First-principles data

- CoGe2 in Cmce: r²SCAN modulus of rigidity (G) 78 GPa, Young's modulus E 199 GPa
- HgZrS2 in P6_3/mmc, no spin: r²SCAN modulus of rigidity (G) 15 GPa, Young's modulus E 37 GPa